| Formula | Space group | Method | Debye temperature (elastic) [K] |
|---|---|---|---|
| HgMg3O4 | Cmmm | DFT (PBEsol) | 448.1 |
| KGaSiS4 | I-4 | DFT-LDA | 284.5 |
| Ca2SbI | R-3m | DFT (PBEsol) | 204.1 |
| WMoRh2 | Pmmm | HISS | 493.3 |